Formula	Symmetry	System	Functional	ρλ along the c-axis [10⁻¹⁶ Ω m²]
IrRu	P4/mmm	3/3 SL	GGA-PBE	5.448